{"formula": "HfW2O6", "sg": "P-31m, #162", "xc": "r2SCAN", "E_f [eV atom⁻¹]": -2.49}
{"formula": "NiZrWN4", "sg": "P-1, #2", "xc": "r2SCAN", "E_f [eV atom⁻¹]": -0.71}
{"formula": "SrAg2SnO4", "sg": "Pbcm", "xc": "r2SCAN", "E_f [eV atom⁻¹]": -1.56}
{"formula": "2H-silicon carbide", "xc": "r2SCAN", "E_f [eV atom⁻¹]": -0.29, "measured": "SiC (β, cubic, F-43m): formation enthalpy -65.3 kJ/mol (298 K)"}